Calculated properties

Li3Sn2 (P2_1/m) by DFT-r2SCAN → average Bader volume per Li atom 4.1 Å³, average Bader volume per Sn atom 43.5 Å³
Co3AuSb12 (R-3) by r²SCAN+rVV10 → average Bader volume per Co atom 13.8 Å³, average Bader volume per Au atom 23.7 Å³, average Bader volume per Sb atom 26.8 Å³
RbBiCr2O8 (Pnna) by DFT-r2SCAN → average Bader volume per Rb atom 26.5 Å³, average Bader volume per Bi atom 16.8 Å³, average Bader volume per Cr atom 7.0 Å³, average Bader volume per O atom 16.0 Å³
AgMgF6 (P-31c) by DFT-r2SCAN → average Bader volume per Ag atom 10.8 Å³, average Bader volume per Mg atom 4.6 Å³, average Bader volume per F atom 13.6 Å³
Hf3GeC (Cmcm) by DFT-r2SCAN → average Bader volume per Hf atom 15.0 Å³, average Bader volume per Ge atom 24.1 Å³, average Bader volume per C atom 14.2 Å³
Sr5Ga2N4 (Cmce) by DFT-r2SCAN → average Bader volume per Sr atom 20.2 Å³, average Bader volume per Ga atom 22.8 Å³, average Bader volume per N atom 19.3 Å³
SnTa4Se8 (P63/mmc) by DFT-r2SCAN → average Bader volume per Sn atom 25.9 Å³, average Bader volume per Ta atom 14.4 Å³, average Bader volume per Se atom 28.8 Å³
Er2Pt (Pnma) by DFT-r2SCAN → average Bader volume per Er atom 17.9 Å³, average Bader volume per Pt atom 36.0 Å³
Sc6NS5 (C2/m) by DFT-r2SCAN → average Bader volume per Sc atom 10.5 Å³, average Bader volume per N atom 16.3 Å³, average Bader volume per S atom 24.2 Å³
Cd2Sn2SbP3 (C2) by r²SCAN+rVV10 → average Bader volume per Cd atom 22.7 Å³, average Bader volume per Sn atom 24.2 Å³, average Bader volume per Sb atom 37.2 Å³, average Bader volume per P atom 29.0 Å³
SrCaAgSn (F-43m) by DFT-r2SCAN → average Bader volume per Sr atom 20.1 Å³, average Bader volume per Ca atom 15.8 Å³, average Bader volume per Ag atom 33.8 Å³, average Bader volume per Sn atom 46.0 Å³
C8H7IO3 (P-1) by r²SCAN+rVV10 → average Bader volume per C atom 9.9 Å³, average Bader volume per H atom 5.1 Å³, average Bader volume per O atom 15.2 Å³, average Bader volume per I atom 49.9 Å³